Simulation summary

Formula	Symmetry	Functional	ΔE relative to Fd3̄m [meV/atom]
alpha-quartz GeO2	P3221	r2SCAN meta-GGA	-151.3